Q: What does LC-ωPBE-D3(BJ)/SMD//B3LYP-D4 give for the aqueous oxidation of the Si-B bond of SiH2(OH)-BH3⁻ (a cluster model of boron-doped silicon) by H2O2 with NH3 (3 further explicit waters, etchant at 1 mol/L, its parts already together, one-step oxidation) (remark: this method missed its lab check; the change with temperature is unreliable)?
A: The common logarithm of the transition-state theory (TST) rate per bond per second with 1 molar pre-associated etchant at 80 °C is -8.3.

Q: What does r2SCAN-D4/SMD//B3LYP-D4 give for aqueous-phase Si–F bond cleavage by H2O in a Si(SiH₃)₃–F cluster representing silicon after halogen etching (1 further explicit water, in pure water, direct path with no adduct) (remark: this method missed its lab check; the change with temperature is unreliable)?
A: The base-10 logarithm of the per-bond Eyring rate (s⁻¹) in neat water at 80 °C is -1.5 and the base-10 logarithm of the per-bond Eyring rate (s⁻¹) in neat water at 160 °C is -0.3.

Q: What does PBE0-D3(BJ)/SMD//B3LYP-D4 give for H₂SO₅-driven aqueous oxidation of Si-H in the Si(OSiH₃)₂(SiH₃)-H model cluster of native silicon oxide (3 further explicit waters, etchant at 1 mol/L, its parts already together, multistep oxidation) (remark: this method missed its lab check; the change with temperature is unreliable)?
A: The common logarithm of the transition-state theory (TST) rate per bond per second with 1 molar pre-associated etchant at 80 °C is -3.9 and the common logarithm of the transition-state theory (TST) rate per bond per second with 1 molar pre-associated etchant at 130 °C is -3.1.

Task: estimate the PBE0-D3(BJ)/SMD//B3LYP-D4 result for the reaction SiH₂(SiH₃)-SiH₃ + H2O (Si-Si cleavage, aqueous, Si cluster model) (no further explicit waters, etchant at 1 mol/L, direct path with no adduct) (remark: this method missed its lab check; the change with temperature is unreliable).
Answer: base-10 logarithm of the per-bond Eyring rate (s⁻¹) in neat water at 80 °C -14.0 and base-10 logarithm of the per-bond Eyring rate (s⁻¹) in neat water at 160 °C -9.8

Task: estimate the LC-ωPBE-D3(BJ)/SMD//B3LYP-D4 result for the aqueous cleavage of the Si-O bond of Si(OH)F2-OH by HF2⁻ with NH4⁺ (3 further explicit waters, etchant at 1 mol/L, its parts already together, associative path) (remark: this method missed its lab check; the change with temperature is unreliable).
Answer: common logarithm of the transition-state theory (TST) rate per bond per second with 1 molar pre-associated etchant at 80 °C 6.3

Q: What does r2SCAN-D4/SMD//B3LYP-D4 give for Si–H bond scission by HF₂⁻(aq) in the SiGe model cluster Si(GeH₃)F₂–H (3 further explicit waters, etchant at 1 mol/L, associative path) (remark: this method missed its lab check; the change with temperature is unreliable)?
A: The log10 of the reaction rate per bond in 1/s from the Eyring equation at 80 °C with 1 M etchant is 8.5.

Q: What does ωB97M-V/C-PCM//B3LYP-D4 give for aqueous peracetic acid with HF oxidizing the Ge-Ge bond of the germanium model cluster Ge(GeH₃)₃-GeH₃ (3 further explicit waters, etchant at 1 mol/L, its parts already together, one-step oxidation) (remark: this method missed its lab check; the change with temperature is unreliable; B3LYP-D4 and ωB97M-V disagree, so the saddle may be misplaced; probably too high, as this functional overestimates saddles with a long O-O bond; ωB97M-V's barriers for Ge and SiGe are far above those from measured etch rates)?
A: The common logarithm of the transition-state theory (TST) rate per bond per second with 1 molar pre-associated etchant at 80 °C is -12.6.

Q: What does LC-ωPBE-D3(BJ)/SMD//B3LYP-D4 give for the breaking of the Zr-O bond by aqueous F⁻ in zirconium silicate modeled as the cluster Zr(OSiH₃)₂(OH)-OSiH₃ (3 further explicit waters, etchant at 1 mol/L, a path on which the metal first binds the new group) (remark: this method missed its lab check; the change with temperature is unreliable; the metal has fewer neighbors than in many solids, so may react far more easily than its film; the metal may hold too few waters; ωB97M-V's barriers on metals are below measured ones; forms with a further bridge, which can be much lower, were left out)?
A: The log10 of the reaction rate per bond in 1/s from the Eyring equation at 80 °C with 1 M etchant is 5.1.

Task: estimate the ωB97M-V/C-PCM//B3LYP-D4 result for the aqueous cleavage of the Si-O bond of SiF3-OSi(OH)3 (a cluster model of SiO2) by acid hydrolysis with H3O⁺ (2 further explicit waters, etchant at 1 mol/L, associative path) (remark: this method missed its lab check; the change with temperature is unreliable; probably too high, as the hydronium must stay beside the bond).
Answer: log10 of the reaction rate per bond in 1/s from the Eyring equation at 80 °C with 1 M etchant 0.0 and log10 of the reaction rate per bond in 1/s from the Eyring equation at 160 °C with 1 M etchant 0.5

Task: estimate the ωB97M-V/C-PCM//B3LYP-D4 result for H₃PO₄-mediated Si–O bond hydrolysis in Si(OH)₃–OSi(OH)F₂ (SiO₂ cluster model) in water (3 further explicit waters, etchant at 1 mol/L, associative path) (remark: this method missed its lab check; the change with temperature is unreliable).
Answer: log10 of the reaction rate per bond in 1/s from the Eyring equation at 80 °C with 1 M etchant -0.2 and log10 of the reaction rate per bond in 1/s from the Eyring equation at 160 °C with 1 M etchant -0.2

Task: estimate the r2SCAN-D4/SMD//B3LYP-D4 result for water-induced Al–P bond scission in aqueous AlCl₂(H₂O)-PH₂ (a molecular model of AlP) (3 further explicit waters, in pure water, hydrolysis) (remark: this method missed its lab check; the change with temperature is unreliable; the metal has fewer neighbors than in many solids, so may react far more easily than its film; the metal may hold too few waters; ωB97M-V's barriers on metals are below measured ones).
Answer: base-10 logarithm of the per-bond Eyring rate (s⁻¹) in neat water at 80 °C 9.4 and base-10 logarithm of the per-bond Eyring rate (s⁻¹) in neat water at 160 °C 9.3

Q: What does LC-ωPBE-D3(BJ)/SMD//B3LYP-D4 give for H₂O₂-induced Ge–Si bond oxidation with F⁻ participation in aqueous medium for a cluster mimicking SiGe (Ge(OH)₃-SiH₃) (3 further explicit waters, etchant at 1 mol/L, its parts already together, multistep oxidation) (remark: this method missed its lab check; the change with temperature is unreliable; B3LYP-D4 and ωB97M-V disagree, so the saddle may be misplaced; ωB97M-V's barriers for Ge and SiGe are far above those from measured etch rates)?
A: The common logarithm of the transition-state theory (TST) rate per bond per second with 1 molar pre-associated etchant at 80 °C is -2.1.

Q: What does PBE0-D3(BJ)/SMD//B3LYP-D4 give for the silicon nitride wet-etch step in which H2O cleaves the Si-N bond of the model cluster Si(NH₂)₂(OH)-NHSiH₃ in aqueous solution (1 further explicit water, in pure water, associative path) (remark: this method missed its lab check; the change with temperature is unreliable; ωB97M-V's Si-N barriers are far below those from measured etch rates)?
A: The base-10 logarithm of the per-bond Eyring rate (s⁻¹) in neat water at 80 °C is 1.6 and the base-10 logarithm of the per-bond Eyring rate (s⁻¹) in neat water at 160 °C is 2.2.

Task: estimate the ωB97M-V/C-PCM//B3LYP-D4 result for the cleavage of the Si–O bond in the cluster model Si(NH₂)₃–OSiH₃ of silicon oxynitride by two HF in water (3 further explicit waters, etchant at 1 mol/L, its parts already together, associative path) (remark: this method missed its lab check; the change with temperature is unreliable; probably overstates the barrier, as another protonated group would leave first).
Answer: common logarithm of the transition-state theory (TST) rate per bond per second with 1 molar pre-associated etchant at 80 °C 2.5

Task: estimate the PBE0-D3(BJ)/SMD//B3LYP-D4 result for the aqueous oxidation of the Ge-Ge bond of GeH(GeH3)(OH)-GeH3 (a cluster model of germanium) by H2O2 with F⁻ (3 further explicit waters, etchant at 1 mol/L, its parts already together, one-step oxidation) (remark: this method missed its lab check; the change with temperature is unreliable; ωB97M-V's barriers for Ge and SiGe are far above those from measured etch rates).
Answer: common logarithm of the transition-state theory (TST) rate per bond per second with 1 molar pre-associated etchant at 80 °C -8.1

Task: estimate the LC-ωPBE-D3(BJ)/SMD//B3LYP-D4 result for the aqueous cleavage of the Si-O bond of Si(C6H5)(OH)2-OSiH3 (a cluster model of a low-k film or a silane's monolayer) by acid hydrolysis with H3O⁺ (3 further explicit waters, etchant at 1 mol/L, associative path) (remark: this method missed its lab check; the change with temperature is unreliable; probably too high, as the hydronium must stay beside the bond).
Answer: log10 of the reaction rate per bond in 1/s from the Eyring equation at 80 °C with 1 M etchant -0.5 and log10 of the reaction rate per bond in 1/s from the Eyring equation at 160 °C with 1 M etchant 0.1